DFT results

iron silicide (Fe2Si) (P-3m1), (11-20) slab, 3.9 Å film / DFT-HSE06 / magnetic moment 1.89 μB per atom
sodium zirconium sulfide (NaZrS2) (R-3m) / DFT-PBEsol / density of states N(E) averaged over approximately EF ± 0.2 eV 0.390 states/eV per atom / mean magnitude of the group velocity on the Fermi surface 5.184 10⁵ m/s
calcium platinum oxide (Ca2PtO4) (Pbam), (100) slab, 11.4 Å film / DFT-r2SCAN / CBM depth below vacuum 3.58 eV
platinum silicide (Pt2Si) (P31m), Co incorporated on the Pt sublattice (4-fold site), 1 in 18 / r²SCAN-L (remark: doubtful: it includes the strain energy of another functional's geometry) / substitution energy E_sub 0.41 eV
PtSi2 (Pnnm), (010) surface, 12.0 Å film / DFT-PBEsol / E_surf 1.55 J m-2
niobium sulfide (NbS2) (R-3m), 2D sheet, 2 layers / r²SCAN+D3(BJ) / workfunction 5.42 eV
nickel zinc carbide (Ni6Zn2C) (Fm-3m) / DFT-PBEsol / softest optical mode frequency at q = 0 (negative if unstable) 127.5 1/cm
intermetallic MnCoPtGa (F-43m) / DFT-PBEsol / second-order elastic constant C12 182.2 GPa / second-order elastic constant C44 113.5 GPa / maximum local spin moment 3.392 μB / Poisson's ratio (Voigt–Reuss–Hill average) 0.345 / polycrystalline longitudinal sound velocity 4.981 km/s / transverse sound velocity vt of the polycrystalline aggregate 2.422 km/s
AsSeCl (C2/m), 2D sheet, 2 layers / DFT (LDA) / CBM depth below vacuum 5.06 eV
HfTi4N4 (I4/m), (001) surface, 6.3 Å film / DFT-HSE06 / computed electronic band gap 0.00 eV
ScHfRhZn (P4mm), (110) surface, 6.9 Å film / DFT-PBEsol / density of states N(E) averaged over approximately EF ± 0.2 eV 0.844 states/eV per atom
hafnium nickel silicide (HfNi2Si3) (C2/m), neutral interstitial C, 48-atom cell / DFT-HSE06 / density of states N(E) averaged over approximately EF ± 0.4 eV 0.247 states/eV per atom
intermetallic Sr2Ag (C2/m), (010) slab, 8.6 Å film / DFT-r2SCAN / density of states N(E) averaged over approximately EF ± 0.2 eV 0.815 states/eV per atom
intermetallic YAuAl (Pnma), Pt incorporated on the Au sublattice, 1 in 8 / DFT (LDA) / density of states N(E) averaged over approximately EF ± 0.4 eV 0.571 states/eV per atom
intermetallic Ta2NbMoCo8 (P3m1), neutral interstitial B, 36-atom cell, from the pure elements / MACE-MPA-0 (machine-learned potential) / defect formation energy 0.58 eV
intermetallic Ta13Cr3 (Amm2), neutral Ta vacancy (site 3 of 7), 32-atom cell / MVS / density of states N(E) averaged over approximately EF ± 0.4 eV 1.068 states/eV per atom